rutile germanium oxide, Mn-on-Ge substitution, charge -1, spin 2, about D2h symmetry, nucleus: O with 2 Ge at 1.81 Å and 1 Mn at 2.04 Å, 2.04 Å from the atom with the most spin, mean of 2 alike by HSE => principal ¹⁷O hyperfine value (smallest in size) -19.3 MHz, principal ¹⁷O hyperfine value (middle in size) -20.6 MHz, principal ¹⁷O hyperfine value (largest in size) -26.1 MHz, core-polarization part of the isotropic ¹⁷O hyperfine coupling 1.32 MHz
monoclinic HfO2 in P21/c, S on O's site next to Si on Hf's site, charge -1, spin 1/2, on the O site with 4 Hf at a mean 2.20 Å, about C1 symmetry, nucleus: O with 1 Si at 1.66 Å and 2 Hf at 2.10 to 2.19 Å, 1.66 Å from the atom with the most spin by HSE (remark: this charge is never the stable one) => principal ¹⁷O hyperfine value (smallest in size) -45.3 MHz, principal ¹⁷O hyperfine value (middle in size) -45.8 MHz, principal ¹⁷O hyperfine value (largest in size) -58.9 MHz, core-polarization part of the isotropic ¹⁷O hyperfine coupling 2.46 MHz
α-aluminium oxide in No. 167, Hf-on-Al substitution paired with a H interstitial defect, charge +1, spin 1/2, about C1 symmetry, nucleus: O with 3 Al at 1.85 to 2.00 Å and 1 Hf at 1.99 Å, 2.33 Å from the atom with the most spin by HSE (remark: this charge is never the stable one) => principal ¹⁷O hyperfine value (smallest in size) 0.58 MHz, principal ¹⁷O hyperfine value (middle in size) 0.81 MHz, principal ¹⁷O hyperfine value (largest in size) -11.7 MHz, core-polarization part of the isotropic ¹⁷O hyperfine coupling 2.88 MHz
alpha-quartz SiO2 in P3221, Tc on Si's site, charge +1, spin 1, about C2 symmetry, nucleus: O with 1 Si at 1.66 Å and 1 Tc at 1.80 Å, 1.8 Å from the atom with the most spin, mean of 2 alike by HSE => principal ¹⁷O hyperfine value (smallest in size) 6.38 MHz, principal ¹⁷O hyperfine value (middle in size) -9.42 MHz, principal ¹⁷O hyperfine value (largest in size) -15.8 MHz, core-polarization part of the isotropic ¹⁷O hyperfine coupling 8.39 MHz
HfZrO4 (hafnium zirconate) in No. 7, Ga-on-Hf substitution paired with an Y-on-Zr substitution, polar orthorhombic phase, Hf and Zr in alternate (001) planes, charge -1, spin 1/2, about C1 symmetry, nucleus: O with 1 Hf at 2.04 Å, 1 Ga at 2.06 Å and 1 Zr at 2.19 Å, 2.58 Å from the atom with the most spin by HSE (remark: this charge is never the stable one) => principal ¹⁷O hyperfine value (smallest in size) -1.58 MHz, principal ¹⁷O hyperfine value (middle in size) -1.85 MHz, principal ¹⁷O hyperfine value (largest in size) -38.5 MHz, core-polarization part of the isotropic ¹⁷O hyperfine coupling 10.2 MHz
monoclinic zirconium oxide in No. 14, Ti-on-Zr substitution paired with a vacancy on the O sublattice, charge +1, spin 1/2, on the O site with 3 Zr at a mean 2.09 Å, about C1 symmetry, nucleus: O with 1 Ti at 2.12 Å and 3 Zr at 2.14 to 2.25 Å, 2.12 Å from the atom with the most spin by HSE => principal ¹⁷O hyperfine value (smallest in size) -1.00 MHz, principal ¹⁷O hyperfine value (middle in size) -1.44 MHz, principal ¹⁷O hyperfine value (largest in size) -9.62 MHz, core-polarization part of the isotropic ¹⁷O hyperfine coupling 0.97 MHz
cubic Y2O3 in Ia-3, Zr on Y's site next to a vacancy of Y, charge -1, spin 1/2, on the Y site with 6 O at a mean 2.28 Å and the Y site with 6 O at a mean 2.28 Å, about C1 symmetry, nucleus: O with 4 Y at 2.26 to 2.37 Å, 2.76 Å from the atom with the most spin by HSE (remark: this charge is never the stable one) => principal ¹⁷O hyperfine value (smallest in size) 1.28 MHz, principal ¹⁷O hyperfine value (middle in size) 1.34 MHz, principal ¹⁷O hyperfine value (largest in size) -21.2 MHz, core-polarization part of the isotropic ¹⁷O hyperfine coupling 6.24 MHz
rutile (titanium(IV) oxide), Ru-on-Ti substitution, charge +1, spin 3/2, about D2h symmetry, nucleus: O with 3 Ti at 1.94 to 1.99 Å, 4.57 Å from the atom with the most spin, mean of 8 alike by HSE => principal ¹⁷O hyperfine value (smallest in size) 0.10 MHz, principal ¹⁷O hyperfine value (middle in size) 0.17 MHz, principal ¹⁷O hyperfine value (largest in size) -0.60 MHz, core-polarization part of the isotropic ¹⁷O hyperfine coupling 0.14 MHz
sinoite (disilicon dinitride oxide), B-on-Si substitution paired with a P-on-Si substitution, charge +1, spin 1/2, about C1 symmetry, nucleus: O with 1 B at 1.43 Å and 1 Si at 1.62 Å, 2.47 Å from the atom with the most spin by HSE (remark: not fully relaxed) => principal ¹⁷O hyperfine value (smallest in size) -0.05 MHz, principal ¹⁷O hyperfine value (middle in size) -0.18 MHz, principal ¹⁷O hyperfine value (largest in size) -27.6 MHz, core-polarization part of the isotropic ¹⁷O hyperfine coupling 7.38 MHz
zircon-type ZrSiO4, La-on-Zr substitution, charge +1, spin 1, about C1 symmetry, nucleus: O with 1 Si at 1.65 Å and 1 Zr at 2.11 Å, with the most spin by HSE (remark: the defect's images may have set the spin's place) => principal ¹⁷O hyperfine value (smallest in size) 15.8 MHz, principal ¹⁷O hyperfine value (middle in size) 16.3 MHz, principal ¹⁷O hyperfine value (largest in size) -119 MHz, core-polarization part of the isotropic ¹⁷O hyperfine coupling 38.1 MHz
wurtzite zinc monoxide in No. 186, Li-on-Zn substitution paired with a vacancy on the Zn sublattice, charge -1, spin 1, about C1 symmetry, nucleus: O with 2 Zn at 1.97 Å and 1 Li at 1.99 Å, with the most spin by HSE => principal ¹⁷O hyperfine value (smallest in size) 39.7 MHz, principal ¹⁷O hyperfine value (middle in size) 40.8 MHz, principal ¹⁷O hyperfine value (largest in size) -158 MHz, core-polarization part of the isotropic ¹⁷O hyperfine coupling 56.8 MHz
zircon-type hafnium(IV) silicate, La-on-Hf substitution paired with a H interstitial defect, charge +2, spin 1, about C1 symmetry, nucleus: O with 1 Si at 1.64 Å and 1 Hf at 2.07 Å, 6.67 Å from the atom with the most spin by HSE (remark: the defect's images may have set the spin's place) => principal ¹⁷O hyperfine value (smallest in size) 10.6 MHz, principal ¹⁷O hyperfine value (middle in size) 11.1 MHz, principal ¹⁷O hyperfine value (largest in size) -119 MHz, core-polarization part of the isotropic ¹⁷O hyperfine coupling 36.5 MHz
beta-gallia in No. 12, Sn-on-Ga substitution paired with the O self-interstitial, charge 0, spin 1/2, on the Ga site with 6 O at a mean 2.00 Å, about C1 symmetry, nucleus: O with 2 Ga at 2.01 to 2.22 Å, 2 O at 2.11 to 2.15 Å and 1 Sn at 2.20 Å, part of the defect and with the most spin by HSE (remark: this charge is never the stable one) => principal ¹⁷O hyperfine value (smallest in size) 74.3 MHz, principal ¹⁷O hyperfine value (middle in size) 75.4 MHz, principal ¹⁷O hyperfine value (largest in size) -255 MHz, core-polarization part of the isotropic ¹⁷O hyperfine coupling 96.5 MHz
rock salt magnesium monoxide, B-on-Mg substitution paired with a Li-on-Mg substitution, charge +1, spin 1/2, about Cs symmetry, nucleus: O with 6 Mg at 2.09 to 2.13 Å, 2.94 Å from the atom with the most spin, mean of 2 alike by HSE (remark: HSE06, which gave the structure, may spread the hole too far) => principal ¹⁷O hyperfine value (smallest in size) 3.34 MHz, principal ¹⁷O hyperfine value (middle in size) 3.37 MHz, principal ¹⁷O hyperfine value (largest in size) -12.3 MHz, core-polarization part of the isotropic ¹⁷O hyperfine coupling 4.18 MHz